{"compound": "Cs₂PdSe₈", "space_group": "I4₁/acd", "method": "r2SCAN+rVV10", "a-axis length [Å]": 15.015, "c lattice constant [Å]": 12.819}
{"compound": "Ta2AlC MAX phase", "space_group": "P63/mmc", "method": "MS2", "formation energy [eV atom⁻¹]": -0.5}
{"compound": "Nb₅Si₃", "space_group": "I4/mcm", "method": "HSE", "a-axis length [Å]": 6.560, "c lattice constant [Å]": 11.811, "experiment": "a = 6.583 Å (α, tetragonal)"}
{"compound": "Th₃Si₂", "space_group": "P4/mbm", "method": "r2SCAN-L", "formation energy [eV atom⁻¹]": -0.7, "experiment": "formation enthalpy = -284.9 kJ/mol (tetragonal, 298 K)"}